DFT results

At the PBEsol level, hexagonal SSeSn in P63mc (cell parameters taken from WSSe) shows a density of states within about 0.2 eV of the Fermi level of 0.536 states/eV per atom. At the GFN1-xTB (tight binding) level, monoclinic Mo2ReS8W in Cm (uniaxially strained by -4.5% along [010]) (remark: doubtful: it relaxed to a cell whose proportions differ from the given one's by over 8%) shows a volume of 17.0 Å³ per atom. At the LDA level, Zr2Ti3N5 in C2/m (+1.5% biaxial strain in the (001) plane, other dimensions held) shows a density of states within about 0.2 eV of the Fermi level of 0.401 states/eV per atom, an energy relative to the unstrained cell of 9.855 meV/atom and a mean in-plane stress, positive in tension of 9.908 GPa. At the MACE-MPA-0 (machine-learned potential) level, orthorhombic Al2N2Sc3Ta3 in Amm2 (under uniaxial strain of +3% in the [100] direction, other dimensions fixed) shows an energy relative to the unstrained cell of 8.171 meV/atom and a uniaxial stress, positive in tension of 5.372 GPa. At the LDA (VWN) level, cubic Laves phase Cr2Nb (+1% isotropic strain within the (111) plane) shows a calculated band gap of 0.00 eV. According to PBEsol, tetragonal ordered Hf0.75Zr0.25O2 in P-42m (uniaxially strained by +1% along [001]) has a lattice constant a of 5.030 Å, a lattice constant c of 5.207 Å, a density of 9.512 g/cm³, a mean distance to the nearest neighbour of 2.047 Å, a shortest distance from Hf to its first shell of neighbours of 2.037 Å and a longest distance from Hf to its first shell of neighbours of 2.050 Å. According to LDA, cubic AgMgZn2 in Fm-3m has a density of states within about 0.2 eV of the Fermi level of 0.244 states/eV per atom and a mean Fermi velocity of 12.68 10⁵ m/s. According to LAK, monoclinic GaN8ScY6 in P2/m has a hole mass (harmonic mean over directions) of 0.432 m_e. According to RPBE, BaPtSi3 in I4mm (-1% uniaxial strain along [001]) has a volume of 20.4 Å³ per atom. According to PET-MAD-S 1.6 (machine-learned potential), an isolated sheet of C (carbon) (uniaxially strained by -1.5% along a shortest lattice vector) has a lowest optical phonon at the zone centre (negative if imaginary) of 811.8 cm⁻¹. At the SevenNet-0 (machine-learned potential) level, trigonal KLiNb2Se4 in P-3m1 shows a shear modulus (Hill average) of 27.59 GPa, a Young's modulus (Hill average) of 72.41 GPa, an elastic constant C11 of 120.0 GPa, an elastic constant C12 of 65.59 GPa, an elastic constant C13 of 27.88 GPa and an elastic constant C33 of 105.5 GPa. According to r2SCAN, CoNiGeSi in P4mm has a mean Fermi velocity of 3.583 10⁵ m/s.